Computed values

H in an interstitial position in cubic scandium oxide was studied in r2SCAN with HSE06 band edges (remark: a lower state may be missing), where its maximum stable charge state equals 1 e and its lowest stable charge state equals -1 e.
Within DD-RSH-CAM, Bi substituting for Zr in zircon-type ZrSiO4 (remark: this method missed its lab check) is found to have a maximum stable charge state of 1 e and a lowest stable charge state of -1 e.
Within r2SCAN with HSE06 band edges, Na substituting for Ti in tetragonal lead titanate (P4mm) (remark: a further charge may be stable) is found to have a maximum stable charge state of -1 e and a lowest stable charge state of -3 e.
Within HSE06, Cr in an interstitial position in orthorhombic Si2ON2 (disilicon dinitride oxide) (Cmc21) (remark: a lower state may be missing; a further charge may be stable; this method missed its lab check) is found to have a maximum stable charge state of 2 e and a lowest stable charge state of -3 e.
Sn substituting for S in rhombohedral molybdenum disulfide (at the 3a Wyckoff position with 3 Mo nearest neighbours, average distance 2.40 Å) was studied in r2SCAN+rVV10 with HSE06 band edges, where its maximum stable charge state equals 1 e and its lowest stable charge state equals -2 e.
As on Hf's site in HfO2 (Pca21) was studied in HSE06 (remark: this method missed its lab check), where its maximum stable charge state equals 1 e and its lowest stable charge state equals -1 e.
Within DD-RSH-CAM, As substituting for Te in 2H-molybdenum ditelluride (P63/mmc) (remark: a further charge may be stable; this method missed its lab check) is found to have a maximum stable charge state of 0.00 e and a lowest stable charge state of -1 e.
Within r2SCAN with HSE06 band edges, Cr substituting for Sr in cubic strontium titanate (remark: a further charge may be stable; this method missed its lab check) is found to have a maximum stable charge state of 4 e and a lowest stable charge state of 0.00 e.
K on W's site in 2H-WSe2 (P63/mmc) was studied in DD-RSH-CAM, where its maximum stable charge state equals 0.00 e and its lowest stable charge state equals -2 e.
Ni in an interstitial position in t-tellurium was studied in r2SCAN+rVV10 with HSE06 band edges (remark: a lower state may be missing; a further charge may be stable; this method missed its lab check), where its maximum stable charge state equals 1 e and its lowest stable charge state equals 0.00 e.
Within dielectric-dependent range-separated hybrid r2SCAN, an adatom of Sn on free-standing monolayer SnS (puckered) is found to have a highest stable charge state of 2 e and a most negative stable charge state of -2 e.
Sc on Zn's site in ZnInGaO4 (R3m) was studied in r2SCAN with HSE06 band edges (remark: a further charge may be stable; this method missed its lab check), where its maximum stable charge state equals 1 e and its lowest stable charge state equals 0.00 e.